DFT-HSE06 gives cubic silicon (Ia-3) (ε_biax = -2.4% in the (001) plane) a ΔE vs. the undeformed cell of 15.17 meV atom⁻¹ and an avg. in-plane stress (+ = tension) of -5.749 GPa.
DFT-r2SCAN predicts that monoclinic I4KNaTl2 (P2/m) (uniaxially strained by -3% along [100]) has a ΔE vs. the undeformed cell of 1.437 meV atom⁻¹ and an applied uniaxial stress (σ > 0 for tension) of -0.356 GPa.
DFT-PBEsol gives ScGaN2 (Cm) (+2% uniaxial strain along [010]) a ΔE vs. the undeformed cell of 2.766 meV atom⁻¹ and an applied uniaxial stress (σ > 0 for tension) of 3.538 GPa.
DFT-r2SCAN predicts that monoclinic AlGaIn2S4 (Cm) (ε_biax = +1% in the (010) plane) has a ΔE vs. the undeformed cell of 1.117 meV atom⁻¹ and an avg. in-plane stress (+ = tension) of 0.733 GPa.
DFT-PBEsol gives rhombohedral B2CaO6Si (R-3) (+2% biaxial strain parallel to (11-20), zero out-of-plane strain) a ΔE vs. the undeformed cell of 7.788 meV atom⁻¹ and an avg. in-plane stress (+ = tension) of 6.306 GPa.
MACE-MPA-0 (machine-learned potential) gives tetragonal Fe2NiPt5 (I4/mmm) (ε_biax = -2.4% in the (001) plane) a ΔE vs. the undeformed cell of 19.10 meV atom⁻¹ and an avg. in-plane stress (+ = tension) of -9.340 GPa.
GFN1-xTB (tight binding) predicts that Ga2PAs (P3m1) (-0.5% biaxial strain in the (0001) plane) has a ΔE vs. the undeformed cell of 0.523 meV atom⁻¹ and an avg. in-plane stress (+ = tension) of -0.738 GPa.
DFT-PBEsol predicts that monoclinic AgAuBa2Sb2 (Pc) (uniaxially strained by +1% along [100]) has a ΔE vs. the undeformed cell of 0.518 meV atom⁻¹ and an applied uniaxial stress (σ > 0 for tension) of 0.540 GPa.
WC gives wurtzite BAs (P63mc) (-3% uniaxial strain along [0001]) a ΔE vs. the undeformed cell of 15.22 meV atom⁻¹ and an applied uniaxial stress (σ > 0 for tension) of -12.13 GPa.
DFT (LDA) predicts that trigonal AlClS (P3m1) (+1.5% uniaxial deformation along [1-100], cell otherwise fixed) has a ΔE vs. the undeformed cell of 0.941 meV atom⁻¹ and an applied uniaxial stress (σ > 0 for tension) of 1.344 GPa.
DFT-PBEsol gives tetragonal GeSi4Sn (I-4m2) (+2.4% [110]/[001] shear strain) a ΔE vs. the undeformed cell of 2.444 meV atom⁻¹ and a shear component of the stress tensor of 1.447 GPa.
DFT-r2SCAN gives trigonal zinc selenide (P3m1) (+3% biaxial strain parallel to (0001), zero out-of-plane strain) a ΔE vs. the undeformed cell of 18.68 meV atom⁻¹ and an avg. in-plane stress (+ = tension) of 4.095 GPa.